Computed values

compound & system & method & remark & E$_{B}$(Ru 3d5/2) (E$_{F}$ = 0, calibrated to one experimental line) [eV] & XPS chemical shift of Ru 3d5/2 from the substrate component [eV] & Ru 3d5/2 core-level shift excluding final-state screening, relative to the same line of the substrate [eV] & final-state term of ΔE$_{B}$(Ru 3d5/2) relative to the substrate peak [eV] \\
\hline
bare Ru(0001) & surface Ru atom (bonded to H and 9 Ru; level with the adsorbate-free surface's top heavy atom) beside intact adsorbed Pt(MeCp)Me3, coverage 0.99 per nm² & r²SCAN ΔSCF on r²SCAN+rVV10 geometries & its lab check passed, but had no case like this; partly dissociated, with a bond stretched by over 18%; at best metastable, as a reacted form is lower & 279.69 & -0.31 & -0.26 & -0.05 \\